Computed values

[scalar-relativistic CCSD(T)] B–Nb pair (neutral atoms, isolated), most stable electronic state found, E = 0 for the dissociated atoms (remark: not checked against measurements): potential energy of interaction with the atoms 1.5 Å apart = -0.752 eV, potential energy of interaction with the atoms 1.6 Å apart = -1.911 eV
[transition-state theory on r2SCAN+rVV10 (no better than guessing on published processes)] bare Cu(111) versus AlN(0001), with NH2 on three in four of the top Al atoms and NH3 on the rest, initial uptake of bis(cyclopentadienyl)dimethylhafnium with no inhibitor, precursor at 10 Pa (remark: this method missed its lab check on sticking probabilities; first steps on ideal surfaces, not a film's selectivity; the limits are for a further step that takes 1 s or no time; this approach missed its lab check on selectivity; uptake on AlN is rough; uptake on Cu(111) may be too high): lower bound on the uptake rate on Cu(111) relative to that on AlN at 150 °C, as log10 = 17.7, lower bound on the uptake rate on Cu(111) relative to that on AlN at 250 °C, as log10 = 12.9, lower bound on the uptake rate on Cu(111) relative to that on AlN at 350 °C, as log10 = 10.7, upper bound of log_10(r_Cu(111)/r_AlN), r = uptake rate, at 150 °C = 22.4, upper bound of log_10(r_Cu(111)/r_AlN), r = uptake rate, at 250 °C = 18.0, upper bound of log_10(r_Cu(111)/r_AlN), r = uptake rate, at 350 °C = 15.0
[ωB97M-V//ωB97X-D3(BJ)] gaseous NbCl4(NHMe), name: tetrachloro(methylamido)niobium: change in anion energy upon geometry optimization from the neutral structure = -0.38 eV
[r²SCAN] antipolar Pbca phase of Hf0.5Zr0.5O2 with Ca substituted on 3.12% of the cation sites and 1.56% of the O sites vacant for charge compensation, fully relaxed, single Zr16Hf15CaO63 SQS (remark: not checked against measurements): energy above the polar orthorhombic phase (Pca2_1) = -11.6 meV per formula unit
[RPBE on r2SCAN+rVV10 geometries] Ta single atom + 2 V_Se2 (adjacent columns) in free-standing 1H-WSe2 monolayer (remark: not checked against measurements; leaving the opening costs more): cross-layer diffusion barrier starting at the landing site = 1.38 eV
[LAK on r2SCAN geometries] a-InGaZnO4 obtained at a quenching rate of 270 K ps⁻¹, O atom (bonded to 3 Zn at 1.87 to 1.91 Å), undefected host, quenched structure no. 5 (remark: such values missed their lab check; a learned potential made the glass): ¹⁷O quadrupolar coupling constant C_Q = 4.52 MHz
[rev-vdW-DF2//r2SCAN+rVV10] initially clean, siloxane-terminated α-quartz SiO2(0001) surface after adsorption of 4.9 HF molecules per nm², removal of one surface atom as H2O(g), 1.44 nm² slab cell (remark: not checked against measurements; a rebuilt layer, which a real surface needn't reach; an upper bound): removal energy at the easiest site found, with any ligands taken from the surface = 1.27 eV
[LAK on r2SCAN geometries] amorphous indium gallium zinc oxide with an atomic ratio of In:Ga:Zn = 10:1:1, Zn atom (neighbours O at 1.87, 1.91, 1.96 and 2.12 Å; nearest metal In at 3.01 Å; 2.76 Å from the defect) at interstitial H (charge +1; as a hydroxyl; nearest metals In at 2.5 Å, In at 2.6 Å, Zn at 2.8 Å, In at 3.1 Å and Ga at 3.3 Å) (remark: such values missed their lab check; a learned potential made the glass; the sign means little, as η is near 1): ⁶⁷Zn quadrupolar coupling constant C_Q = 25.7 MHz, electric field gradient asymmetry parameter = 0.92
[HSE06] an O vacancy near the interface of amorphous HfO2 on amorphous Al2O3, 4.1 Å into the amorphous HfO2 from interface 2, at a site bonded to 3 Hf (remark: one site in one model; this method missed its lab check): isotropic hyperfine coupling constant A_iso of the 177Hf nucleus with the most spin density, charge state +1 = 148.9 MHz
[LC-ωPBE-D3(BJ)/SMD//B3LYP-D4] aqueous cleavage of the Si-Si bond of SiH3-SiH3 (a cluster model of silicon) by F⁻, explicit solvation by 3 further H2O, 1 mol dm⁻³ etchant, by an associative mechanism (remark: this method missed its lab check; no saddle was found, so a constrained structure stands in for it): G_rel of the 3rd TS (Si-O bond-forming step, T = 25 °C, zero at separated reactants) = 111.0 kJ/mol
[PBE0-D3(BJ)] gas-phase reaction Pt(MeCp)Me3 + H2 → PtHMe3 + MeCpH (remark: not checked against measurements; a species has a lower, rearranged form): ΔH_rxn at 298 K = 160.2 kJ/mol, reaction entropy ΔS_r (298 K, 1 bar) = 77 J/(mol K)
[B2GP-PLYP-D3(BJ)//ωB97X-D3(BJ)] gas-phase dissociative ionization e⁻ + GeMe2(tBu) → GeMe(tBu) + CH3⁺ + 2 e⁻ (remark: not checked against measurements): 0 K thermochemical threshold energy = 11.90 eV
[GGA-PBEsol] clean Si0.5Ge0.5(001)-2×1, band of the antisymmetric deformation of SiH3 bonded to Si (2 modes per cell) at the reacting site after the step SiH4(g) → SiH3* + H* (at the two atoms of one dimer (bare Si and bare Si)), 2.5 nm² per periodic cell (remark: not checked against measurements; the product may have lower forms): surface-normal component of the infrared intensity per cell = 2.4 km/mol
[DD-PBE0] amorphous indium gallium oxide (2:1 In:Ga) with one O replaced by F, in place of an O atom that was bonded to four In atoms at 2.12, 2.15, 2.24 and 2.26 Å (remark: a learned potential made the glass; not checked against measurements; one site in one model): O-vacancy filling reaction energy vs. ½F2 (q_empty = 0, q_filled = +1, E_F at CBM, favorable below zero) = -4.38 eV, O-vacancy filling reaction energy vs. ½F2 (q_empty = +2, q_filled = +1, E_F at CBM, favorable below zero) = -4.87 eV
[harmonic transition-state theory on r2SCAN+rVV10//rev-vdW-DF2] the reaction CH3N(C)CH2* → CH3N(C)CH* + H* on Co(0001) (remark: the same calculation in rev-vdW-DF2 missed its lab check on barriers): log₁₀ of the forward rate constant k_f (s⁻¹) at 200 °C = 9.7, log₁₀ of the forward rate constant k_f (s⁻¹) at 300 °C = 10.3, log₁₀ of the forward rate constant k_f (s⁻¹) at 400 °C = 10.8, log10(k_rev/s⁻¹) at 300 °C, per site at unit coverages = 8.1
[r2SCAN+rVV10] Me2AlCl on H-terminated Ge(111) (one H per top-layer Ge atom), associative (non-dissociative) adsorption at 0.80 nm⁻²: length of the shortest adsorbate-to-surface Al-H bond = 1.95 Å, largest change in Al–Cl bond distance upon adsorption = 0.027 Å, largest change in Al–C bond distance upon adsorption = 0.010 Å
[r²SCAN] titanium carbide (TiC) [Fm-3m, No. 225], Ru diffusion via vacancies, C-site substitutional–vacancy pair, vacancy also on the C site (remark: not checked against measurements; activation energies built on it missed their lab check): 3D migration barrier = 2.64 eV, energy of the highest solute–vacancy exchange transition state above the lowest-energy solute–vacancy pair = 2.64 eV
[PBEsol + Kubo-Greenwood] TiAl [P4/mmm], randomly placed Al vacancies, 11.8 per 100 lattice sites, or 24% of the Al sites, atoms at rest, averaged over directions (remark: not checked against measurements; the lattice partly rebuilt itself on relaxing; a cell changed shape, which a film might not allow): residual electrical resistivity = 188 uOhm cm, ratio of residual resistivity ρ_0 to defect content = 16 μΩ cm per % of sites
[ωB97X-D3(BJ)] gas-phase reaction between MoOCl4 and H2 yielding the addition product MoH(OH)Cl4: q(Mo) (Hirshfeld, reactant 1) = 0.82 e, second-reactant H-H bond length for the bond that reacts = 0.76 Å, second-reactant H–H Mayer bond order for the bond that reacts = 1.00
[LC-ωPBE-D3(BJ)/SMD//B3LYP-D4] breaking of the Si-N bond in a cluster model of SiCN, Si(CH3)2(NH2)-NHSiH3, on reaction with H3PO4 in the aqueous phase, explicit solvation by 3 further H2O, 1 mol dm⁻³ etchant, by an associative mechanism (remark: this method missed its lab check): relative free energy of the product complex (PC) at 25 °C, with the sum of the isolated reactants set to zero = -49.0 kJ/mol
[transition-state theory on HSE06-D3(BJ)//r2SCAN+rVV10] amorphous Si3N4 with 4.3 NH2 and 4.3 NH per nm², reaction N-H* + MoCp2H2 → N-MoH2(C5H5)* + CpH (MoCp2H2 = bis(cyclopentadienyl)dihydridomolybdenum), 1.16 nm² cell, gas at 10 Pa (remark: r2SCAN+rVV10 missed its lab check on sticking probabilities; its edge-sharing tetrahedra may be unusually reactive; one patch of a glass that a learned potential made; the slab has a lower form): Arrhenius activation energy referenced to the adsorbed state at 250 °C = 2.27 eV, log10 of the rate constant from the adsorbed state in s⁻¹ at 250 °C = -10.2, log10(k_rev/s⁻¹) at 250 °C = 5.6, log10 of the reaction probability at 250 °C = -19.0
[transition-state theory on r2SCAN+rVV10] amorphous SiOₓ with x = 1.75 (modelled as Si40O70), reaction Si-O + H2O → Si-OH + H-O of one molecule with one Si-O bond, at one 1.62 Å bond picked as typical, with the attacked Si bonded to 4 O, and the leaving O to 2 Si at an angle of 127° to the bond (remark: not checked against measurements; the glass is a bond-switching model; no tunnelling or back reaction): log10 of the frequency factor in s⁻¹ at 25 °C, zero-point term included = 12.4, common logarithm of the rate constant in s⁻¹ at T = 400 °C, given a molecule neighboring the bond = -1.1, log10 of the number of reactions per bond per second at 400 °C when equilibrated with the gas at 1 bar = -4.5, log10 of the frequency factor in s⁻¹ at 400 °C, zero-point term included = 11.5, common logarithm of the rate constant in s⁻¹ at T = 900 °C, given a molecule neighboring the bond = 3.9, log10 of the number of reactions per bond per second at 900 °C when equilibrated with the gas at 1 bar = -0.4
[B2GP-PLYP-D3(BJ)//ωB97X-D3(BJ)] dissociative electron attachment to gas-phase CBrI yielding Br⁻ and CI (remark: not checked against measurements): 0 K thermochemical threshold energy = -0.55 eV
[ωB97M-V//ωB97X-D3(BJ)] gaseous SiMe2(CF3), name: dimethyl(trifluoromethyl)silicon (remark: not checked against measurements): vertical ionization energy = 8.20 eV, adiabatic ionisation energy = 7.12 eV, E(neutral) − E(anion) with both at the neutral equilibrium geometry = 1.08 eV, VDE of the anion = 2.38 eV
[r2SCAN+rVV10 + harmonic transition-state theory on rescaled rev-vdW-DF2 geometries and vibrations] upward diffusion of subsurface nitrogen at the Al/Sc-terminated (111) facet of Al3Sc, 4.6 N/nm² adlayer (4/cell), weakest-bound atom, 2.15–4.3 Å deep → subsurface ≤ 2.15 Å deep, most stable site of each range, rest on the surface (remark: not checked against measurements): base-10 logarithm of the rate constant in s⁻¹ at 200 °C = 1.0, base-10 logarithm of the rate constant in s⁻¹ at 300 °C = 3.1, base-10 logarithm of the rate constant in s⁻¹ at 400 °C = 4.6
[r²SCAN] migration of the Al self-interstitial along the Σ5 (210)[001] STGB in CsCl-type NiAl (remark: not checked against measurements; a path might leave an antisite behind; may depend on the cell's width): migration energy along [1-20] = 1.78 eV
[HSE06 on r2SCAN geometries] amorphous ternary oxide containing indium and gallium in a mole ratio of 1 to 1, In atom (bonded to 5 O at 2.05 to 2.19 Å) (the lower in coupling of 2 such), undefected host, quenched structure no. 3 (remark: such values missed their lab check, which had only other elements; a learned potential made the glass): nuclear quadrupole interaction constant C_Q(¹¹⁵In) = -212 MHz
[RPBE//rev-vdW-DF2] reaction Ta(HBr)N* → TaN* + HBr* on N-terminated ε-TaN(10-11) (remark: further bonds break past the saddle): transition-state energy relative to the adsorbed reactant = 0.99 eV
[ωB97X-D3(BJ)] gaseous MoOClI⁺, doublet, cation of: chloroiodooxomolybdenum: zero point energy (ZPE) = 0.150 eV
[PBEsol ΔSCF on r2SCAN+rVV10 geometries] clean NiSi(010) (Pnma setting, b the shortest axis), Cl atom (in Cl3OW; bonded to W, and to Ni of the surface; one of 2 alike) of reacted WOCl4 (split into Cl3OW (on Ni and Si) and Cl (on Si)), 0.89 nm⁻² coverage (remark: not checked against measurements; the thin slab distorts; the surface is metastable, as it has a lower form; other products may be lower): ΔBE(Cl 2p3/2) vs. Cl bonded to W in WOCl4(g) (adsorbate-free surface work function Φ added) = -2.78 eV
[rev-vdW-DF2//PBE0-D3(BJ)] the gas-phase reaction SiH3OCH(CH2N(CH3)2)(CH3) → Hdmap + SiH2, Hdmap: 1-dimethylamino-2-propanol (remark: not checked against measurements): Δ_rH(298 K) = 304.9 kJ/mol
[r2SCAN+rVV10] Cu (111), bare, reaction HfCp(NMe2)3 → Hf(C5H5)(NMe2)2* + NMe2* (HfCp(NMe2)3 = (cyclopentadienyl)tris(dimethylamido)hafnium) at a full inhibitor layer of butyl(dimethylamino)dimethylsilane (bound by SiMe2(nBu)(NMe2) → SiC8H20N* + ½ H2; 1.3 per nm²), in-plane cell area 1.48 nm² (remark: the inhibitors move aside, over an unknown barrier): Bader charge on the reacting Hf atom in the transition state = 2.22 e, Bader charge on the reacting N atom in the transition state = -1.14 e